amorphous In-Ga oxide (In:Ga = 1:1), O atom (neighbours Ga at 1.88 Å (which has 5 O), Ga at 1.89 Å (4 O), In at 2.17 Å (5 O)), defect-free, quenched sample 1, 1 eV broadening, energy scale calibrated to ZnO's measured peak by LAK with a full core hole on r2SCAN geometries (remark: such values missed their lab check; a learned potential made the glass) -> oxygen K-edge XAS onset (0.25 Mb cross-section threshold) 532.17 eV, O K-edge absorption centroid position in the 528–548 eV window 538.82 eV, O K-edge XAS peak position (1st of 3 peaks) 534.7 eV, energy of the 2nd of 3 peaks in the O K-edge XANES 537.9 eV, O K-edge absorption peak energy (3rd of 3 peaks) 544.6 eV
non-crystalline In–Ga–Zn oxide with [In]:[Ga]:[Zn] = 1:3:6, O atom (neighbours Ga at 1.87 Å (which has 4 O), Zn at 1.90 Å (4 O), Zn at 1.95 Å (4 O), Zn at 2.21 Å (4 O)), defect-free, quenched sample 3, 1 eV broadening, energy scale calibrated to ZnO's measured peak by LAK with a full core hole on r2SCAN geometries (remark: such values missed their lab check; a learned potential made the glass) -> oxygen K-edge XAS onset (0.25 Mb cross-section threshold) 532.70 eV, O K-edge absorption centroid position in the 528–548 eV window 538.50 eV, O K-edge XAS peak position (1st of 3 peaks) 534.5 eV, energy of the 2nd of 3 peaks in the O K-edge XANES 537.3 eV, O K-edge absorption peak energy (3rd of 3 peaks) 543.4 eV
InGaZnO4 (amorphous), O atom (neighbours Ga at 2.03 Å (which has 5 O), In at 2.04 Å (4 O), In at 2.22 Å (6 O); 2.34 Å from the defect) at an O vacancy (charge +2; the missing O was bonded to 2 In and 1 Ga; nearest metals In at 2.3 Å, In at 2.5 Å, Ga at 3.0 Å, In at 3.2 Å and Ga at 3.4 Å), 1 eV broadening, energy scale calibrated to ZnO's measured peak by r2SCAN with a full core hole (remark: such values missed their lab check; a learned potential made the glass) -> oxygen K-edge XAS onset (0.25 Mb cross-section threshold) 531.07 eV, O K-edge absorption centroid position in the 528–548 eV window 538.24 eV, O K-edge XAS peak position (1st of 4 peaks) 532.4 eV, energy of the 2nd of 4 peaks in the O K-edge XANES 534.0 eV, O K-edge absorption peak energy (3rd of 4 peaks) 539.0 eV, O K-edge XANES peak energy (peak 4 of 4) 542.4 eV
non-crystalline In–Ga–Zn oxide with [In]:[Ga]:[Zn] = 4:2:3, O atom (neighbours Zn at 1.93 Å (which has 4 O), Zn at 1.96 Å (5 O), In at 2.12 Å (5 O), Zn at 2.32 Å (5 O)), defect-free, quenched sample 4, 1 eV broadening, energy scale calibrated to ZnO's measured peak by LAK with a full core hole on r2SCAN geometries (remark: such values missed their lab check; a learned potential made the glass) -> oxygen K-edge XAS onset (0.25 Mb cross-section threshold) 531.41 eV, O K-edge absorption centroid position in the 528–548 eV window 538.36 eV, O K-edge XAS peak position (1st of 4 peaks) 534.2 eV, energy of the 2nd of 4 peaks in the O K-edge XANES 536.2 eV, O K-edge absorption peak energy (3rd of 4 peaks) 539.2 eV, O K-edge XANES peak energy (peak 4 of 4) 541.4 eV
non-crystalline In–Ga–Zn oxide with [In]:[Ga]:[Zn] = 3:1:1, O atom (neighbours Zn at 1.93 Å (which has 4 O), Zn at 1.94 Å (4 O), Zn at 1.96 Å (4 O), In at 2.09 Å (5 O); 2.98 Å from the defect) at an O vacancy (charge +2; the missing O was bonded to 2 In and 2 Zn; nearest metals Zn at 2.2 Å, Zn at 2.7 Å, In at 2.9 Å, Ga at 3.1 Å and Ga at 3.1 Å), 1 eV broadening, energy scale calibrated to ZnO's measured peak by r2SCAN with a full core hole (remark: such values missed their lab check; a learned potential made the glass) -> oxygen K-edge XAS onset (0.25 Mb cross-section threshold) 532.15 eV, O K-edge absorption centroid position in the 528–548 eV window 538.76 eV, O K-edge XAS peak position (1st of 3 peaks) 533.4 eV, energy of the 2nd of 3 peaks in the O K-edge XANES 535.6 eV, O K-edge absorption peak energy (3rd of 3 peaks) 542.0 eV
non-crystalline In–Ga–Zn oxide with [In]:[Ga]:[Zn] = 5:1:3, O atom (of a hydroxyl; neighbours Zn at 2.01 Å (which has 4 O), In at 2.17 Å (5 O), In at 2.30 Å (6 O); H at 1.002 Å; 1.0 Å from the defect) at interstitial H (charge +1; as a hydroxyl; nearest metals Zn at 2.2 Å, Ga at 2.5 Å, In at 2.7 Å, In at 2.7 Å and In at 2.7 Å), 1 eV broadening, energy scale calibrated to ZnO's measured peak by LAK with a full core hole on r2SCAN geometries (remark: such values missed their lab check; a learned potential made the glass; the structure isn't a minimum in HSE06) -> oxygen K-edge XAS onset (0.25 Mb cross-section threshold) 533.17 eV, O K-edge absorption centroid position in the 528–548 eV window 539.54 eV, O K-edge XAS peak position (1st of 2 peaks) 536.1 eV, energy of the 2nd of 2 peaks in the O K-edge XANES 539.9 eV
amorphous In-Ga-Zn oxide (In:Ga:Zn = 2:1:2), O atom (neighbours Zn at 1.95 Å (which has 4 O), In at 2.08 Å (5 O), Ga at 2.15 Å (5 O), Zn at 2.18 Å (5 O)), defect-free, quenched sample 2, 1 eV broadening, energy scale calibrated to ZnO's measured peak by r2SCAN with a full core hole (remark: such values missed their lab check; a learned potential made the glass) -> oxygen K-edge XAS onset (0.25 Mb cross-section threshold) 531.27 eV, O K-edge absorption centroid position in the 528–548 eV window 538.58 eV, O K-edge XAS peak position (1st of 4 peaks) 534.8 eV, energy of the 2nd of 4 peaks in the O K-edge XANES 537.1 eV, O K-edge absorption peak energy (3rd of 4 peaks) 540.4 eV, O K-edge XANES peak energy (peak 4 of 4) 545.2 eV
amorphous In-Ga-Zn oxide (In:Ga:Zn = 3:1:2), O atom (neighbours Zn at 1.88 Å (which has 4 O), Zn at 1.91 Å (4 O), In at 2.14 Å (6 O)), defect-free, quenched sample 2, 1 eV broadening, energy scale calibrated to ZnO's measured peak by LAK with a full core hole on r2SCAN geometries (remark: such values missed their lab check; a learned potential made the glass) -> oxygen K-edge XAS onset (0.25 Mb cross-section threshold) 531.47 eV, O K-edge absorption centroid position in the 528–548 eV window 538.43 eV, O K-edge XAS peak position (1st of 3 peaks) 534.1 eV, energy of the 2nd of 3 peaks in the O K-edge XANES 540.5 eV, O K-edge absorption peak energy (3rd of 3 peaks) 546.1 eV
amorphous In-Ga oxide (In:Ga = 3:1), O atom (neighbours Ga at 1.91 Å (which has 4 O), In at 2.18 Å (5 O), In at 2.29 Å (6 O), In at 2.36 Å (6 O); 3.76 Å from the defect) at an O vacancy (charge +2; the missing O was bonded to 2 In and 2 Ga; nearest metals In at 2.2 Å, Ga at 2.4 Å, In at 2.5 Å, Ga at 2.6 Å and Ga at 3.4 Å), 1 eV broadening, energy scale calibrated to ZnO's measured peak by r2SCAN with a full core hole (remark: such values missed their lab check; a learned potential made the glass; includes a lasting rearrangement of the glass) -> oxygen K-edge XAS onset (0.25 Mb cross-section threshold) 532.10 eV, O K-edge absorption centroid position in the 528–548 eV window 538.12 eV, O K-edge XAS peak position (1st of 3 peaks) 534.1 eV, energy of the 2nd of 3 peaks in the O K-edge XANES 536.9 eV, O K-edge absorption peak energy (3rd of 3 peaks) 540.6 eV
non-crystalline In–Ga–Zn oxide with [In]:[Ga]:[Zn] = 5:1:6, O atom (of a hydroxyl; neighbours In at 2.16 Å (which has 6 O), Zn at 2.16 Å (5 O), Zn at 2.18 Å (5 O); H at 0.966 Å; 0.97 Å from the defect) at interstitial H (charge +1; as a hydroxyl; nearest metals Zn at 2.6 Å, Zn at 2.6 Å, In at 2.6 Å, Zn at 2.8 Å and Zn at 2.8 Å), 1 eV broadening, energy scale calibrated to ZnO's measured peak by r2SCAN with a full core hole (remark: such values missed their lab check; a learned potential made the glass; includes a lasting rearrangement of the glass) -> oxygen K-edge XAS onset (0.25 Mb cross-section threshold) 532.88 eV, O K-edge absorption centroid position in the 528–548 eV window 539.37 eV, O K-edge XAS peak position (1st of 2 peaks) 535.0 eV, energy of the 2nd of 2 peaks in the O K-edge XANES 538.5 eV
a-InZnO (In:Zn = 1:3), O atom (neighbours Zn at 1.88 Å (which has 4 O), Zn at 1.91 Å (4 O), Zn at 1.96 Å (4 O)), defect-free, quenched sample 1, 1 eV broadening, energy scale calibrated to ZnO's measured peak by r2SCAN with a full core hole (remark: such values missed their lab check; a learned potential made the glass) -> oxygen K-edge XAS onset (0.25 Mb cross-section threshold) 531.60 eV, O K-edge absorption centroid position in the 528–548 eV window 538.74 eV, O K-edge XAS peak position (1st of 2 peaks) 533.9 eV, energy of the 2nd of 2 peaks in the O K-edge XANES 537.1 eV
non-crystalline In–Ga–Zn oxide with [In]:[Ga]:[Zn] = 1:2:1, mean spectrum of 8 random O atoms, defect-free, quenched sample 1, 1 eV broadening, energy scale calibrated to ZnO's measured peak by r2SCAN with half a core hole (remark: such values missed their lab check; a learned potential made the glass) -> oxygen K-edge XAS onset (0.25 Mb cross-section threshold) 532.11 eV, O K-edge absorption centroid position in the 528–548 eV window 538.83 eV, E_peak of the O K-edge absorption (single peak) 536.8 eV
non-crystalline In–Ga–Zn oxide with [In]:[Ga]:[Zn] = 1:3:2, O atom (neighbours Ga at 1.87 Å (which has 4 O), Ga at 1.91 Å (4 O), Zn at 2.04 Å (4 O)), defect-free, quenched sample 2, 1 eV broadening, energy scale calibrated to ZnO's measured peak by r2SCAN with a full core hole (remark: such values missed their lab check; a learned potential made the glass) -> oxygen K-edge XAS onset (0.25 Mb cross-section threshold) 532.62 eV, O K-edge absorption centroid position in the 528–548 eV window 538.36 eV, O K-edge XAS peak position (1st of 3 peaks) 534.8 eV, energy of the 2nd of 3 peaks in the O K-edge XANES 538.0 eV, O K-edge absorption peak energy (3rd of 3 peaks) 543.6 eV
non-crystalline In–Ga–Zn oxide with [In]:[Ga]:[Zn] = 10:1:1, O atom (of those within 4 Å) whose 1s level changes most at an O vacancy (charge +2) by r2SCAN with a full core hole (remark: such values missed their lab check; a learned potential made the glass; some sites aren't minima in HSE06; some sites include a lasting rearrangement of the glass) -> O K-edge XAS leading-edge position at a cross section of 0.25 Mb, averaged across 16 absorbing sites, with 1 eV broadening and energies calibrated to the measured ZnO peak 531.33 eV, O K-edge onset (σ = 0.25 Mb, 1 eV broadening, calibrated to expt. ZnO peak, min. of 16 sites) 530.56 eV, highest O K-edge XAS onset energy among 16 sites (at a cross section of 0.25 Mb, broadened by 1 eV, aligned to the experimental ZnO peak) 532.14 eV, standard deviation (1σ) of the O K-edge absorption onset over 16 sites 0.43 eV, O K-edge absorption onset averaged over the 3 sites bonded to 3 In and 1 Zn (0.25 Mb threshold, 1 eV broadening, calibrated to the measured ZnO peak) 531.32 eV, site-averaged O K-edge XANES onset energy (6 sites with 4 In nearest neighbors, 0.25 Mb cross-section criterion, 1 eV broadening, energy scale aligned with the measured ZnO peak) 531.31 eV